{"compound": "IrCo2Pt", "space_group": "No. 119", "method": "GGA-PBE", "D(E) averaged from about 0.2 eV below to about 0.2 eV above E_F [states/eV per atom]": 1.467, "mean Fermi speed [10⁵ m/s]": 2.673, "spin polarisation of the electronic states near the Fermi level [%]": -6.26, "largest single-site spin moment (m_max) [Bohr magnetons]": 1.524}
{"compound": "zirconium mononitride", "space_group": "No. 194", "system": "(10-10) slab, 8.2 Å film", "method": "r2SCAN meta-GGA", "D(E) averaged from about 0.2 eV below to about 0.2 eV above E_F [states/eV per atom]": 0.373}
{"compound": "PbSi2Ge3", "space_group": "No. 156", "system": "(11-20) slab, 6.2 Å film", "method": "GGA-PBE", "D(E) averaged from about 0.2 eV below to about 0.2 eV above E_F [states/eV per atom]": 0.376}
{"compound": "CoAuAs2S2", "space_group": "No. 4", "system": "(100) slab, 11.8 Å film", "method": "GGA-PBEsol", "D(E) averaged from about 0.2 eV below to about 0.2 eV above E_F [states/eV per atom]": 0.500}
{"compound": "LaCu2Sn2", "space_group": "No. 129", "method": "GGA-PBEsol", "remark": "doubtful", "D(E) averaged from about 0.2 eV below to about 0.2 eV above E_F [states/eV per atom]": 0.336}
{"compound": "dinickel boride", "space_group": "No. 140", "system": "(101) slab, 4.9 Å film", "method": "GGA-PBE", "remark": "doubtful", "D(E) averaged from about 0.2 eV below to about 0.2 eV above E_F [states/eV per atom]": 0.549}
{"compound": "θ-Al2Cu", "system": "(101) slab, 11.3 Å film", "method": "GGA-PBE", "D(E) averaged from about 0.2 eV below to about 0.2 eV above E_F [states/eV per atom]": 0.379}
{"compound": "alpha-titanium sesquioxide", "system": "(0001) slab, 9.3 Å film", "method": "GGA-PBE", "D(E) averaged from about 0.2 eV below to about 0.2 eV above E_F [states/eV per atom]": 1.053}
{"compound": "breithauptite (nickel monoantimonide)", "space_group": "No. 194", "system": "(10-10) slab, 13.7 Å film", "method": "GGA-PBE", "D(E) averaged from about 0.2 eV below to about 0.2 eV above E_F [states/eV per atom]": 0.640}
{"compound": "manganese bismuthide", "space_group": "No. 194", "system": "(10-10) slab, 7.3 Å film", "method": "GGA-PBEsol", "D(E) averaged from about 0.2 eV below to about 0.2 eV above E_F [states/eV per atom]": 0.524, "spin polarisation of the electronic states near the Fermi level [%]": -7.27, "largest single-site spin moment (m_max) [Bohr magnetons]": 3.534}
{"compound": "ScTaC2", "space_group": "No. 166", "method": "GGA-PBEsol", "D(E) averaged from about 0.2 eV below to about 0.2 eV above E_F [states/eV per atom]": 0.149}
{"compound": "LiPd2Sb", "space_group": "Fm-3m", "system": "(110) surface, 4.5 Å film", "method": "WC", "D(E) averaged from about 0.2 eV below to about 0.2 eV above E_F [states/eV per atom]": 0.485}
{"compound": "SrNiO2", "space_group": "No. 63", "system": "(001) slab, 3.7 Å film", "method": "DFT-LDA", "D(E) averaged from about 0.2 eV below to about 0.2 eV above E_F [states/eV per atom]": 0.948, "spin polarisation of the electronic states near the Fermi level [%]": -94.61, "largest single-site spin moment (m_max) [Bohr magnetons]": 0.716}
{"compound": "In2NSb", "space_group": "No. 160", "system": "(11-20) slab, 7.8 Å film", "method": "GGA-PBEsol", "D(E) averaged from about 0.2 eV below to about 0.2 eV above E_F [states/eV per atom]": 0.156}
{"compound": "Mo2ReS6", "space_group": "No. 8", "system": "nanosheet, 1 layer", "method": "PBE+D3(BJ)", "D(E) averaged from about 0.2 eV below to about 0.2 eV above E_F [states/eV per atom]": 0.497}
{"compound": "SrScSi4", "space_group": "No. 119", "method": "r2SCAN meta-GGA", "D(E) averaged from about 0.2 eV below to about 0.2 eV above E_F [states/eV per atom]": 0.338}
{"compound": "HfTi2", "system": "(100) slab, about 7 Å thick ({111} on the underlying cubic axes)", "method": "GGA-PBEsol", "D(E) averaged from about 0.2 eV below to about 0.2 eV above E_F [states/eV per atom]": 1.785}
{"compound": "PdPt", "system": "(101) slab, about 11 Å thick ({111} on the underlying cubic axes), with Au for the outermost Pd", "method": "WC", "remark": "doubtful", "D(E) averaged from about 0.2 eV below to about 0.2 eV above E_F [states/eV per atom]": 1.592}
{"compound": "Nb6AsP5", "space_group": "No. 44", "system": "(010) slab, 10.1 Å film", "method": "r2SCAN meta-GGA", "D(E) averaged from about 0.2 eV below to about 0.2 eV above E_F [states/eV per atom]": 0.494}
{"compound": "Si2CGe", "space_group": "No. 156", "system": "(11-20) slab, 5.1 Å film", "method": "DFT-LDA", "D(E) averaged from about 0.2 eV below to about 0.2 eV above E_F [states/eV per atom]": 0.442}
{"compound": "HfSeTe", "space_group": "P3m1", "system": "sheet, 1 layer", "method": "DFT-LDA", "D(E) averaged from about 0.2 eV below to about 0.2 eV above E_F [states/eV per atom]": 0.244}
{"compound": "Au2InGa2", "space_group": "No. 194", "system": "(0001) slab, 6.4 Å film", "method": "GGA-PBEsol", "D(E) averaged from about 0.2 eV below to about 0.2 eV above E_F [states/eV per atom]": 0.334}
{"compound": "NbWO4", "space_group": "No. 65", "system": "(100) slab, 10.4 Å film", "method": "DFT-LDA", "D(E) averaged from about 0.2 eV below to about 0.2 eV above E_F [states/eV per atom]": 0.483}
{"compound": "Hf3Se5Te", "space_group": "No. 8", "method": "PBE+D3(BJ)", "remark": "doubtful", "D(E) averaged from about 0.2 eV below to about 0.2 eV above E_F [states/eV per atom]": 0.098}
{"compound": "D03 Fe3Ga", "space_group": "No. 225", "method": "GGA-PBEsol", "D(E) averaged from about 0.2 eV below to about 0.2 eV above E_F [states/eV per atom]": 0.832, "mean Fermi speed [10⁵ m/s]": 2.599, "spin polarisation of the electronic states near the Fermi level [%]": -39.59, "largest single-site spin moment (m_max) [Bohr magnetons]": 2.381, "experiment": "ordered moment = 2.18 μB (for Fe, 298 K, site D)"}
{"compound": "delta-TiH2", "space_group": "Fm-3m", "method": "r2SCAN meta-GGA", "D(E) averaged from about 0.2 eV below to about 0.2 eV above E_F [states/eV per atom]": 0.559, "mean Fermi speed [10⁵ m/s]": 1.962}
{"compound": "platinum", "method": "GGA-PBEsol", "D(E) averaged from about 0.2 eV below to about 0.2 eV above E_F [states/eV per atom]": 1.787, "mean Fermi speed [10⁵ m/s]": 4.305}
{"compound": "nickel monoaluminide", "space_group": "No. 166", "method": "GGA-PBEsol", "D(E) averaged from about 0.2 eV below to about 0.2 eV above E_F [states/eV per atom]": 0.392, "mean Fermi speed [10⁵ m/s]": 6.422}
{"compound": "TiMoC", "space_group": "No. 119", "system": "(100) slab, 6.4 Å film", "method": "GGA-PBE", "D(E) averaged from about 0.2 eV below to about 0.2 eV above E_F [states/eV per atom]": 0.800}
{"compound": "HfZrN2", "space_group": "No. 187", "system": "(11-20) slab, 9.5 Å film", "method": "GGA-PBEsol", "D(E) averaged from about 0.2 eV below to about 0.2 eV above E_F [states/eV per atom]": 0.504}
{"compound": "Ba2ScCAs", "space_group": "No. 187", "method": "GGA-PBE", "remark": "doubtful", "D(E) averaged from about 0.2 eV below to about 0.2 eV above E_F [states/eV per atom]": 0.435}
{"compound": "Cu3Sn", "system": "(0001) slab, about 9 Å thick, with Au for the outermost Sn", "method": "r²SCAN+D3(BJ)", "remark": "doubtful", "D(E) averaged from about 0.2 eV below to about 0.2 eV above E_F [states/eV per atom]": 0.260}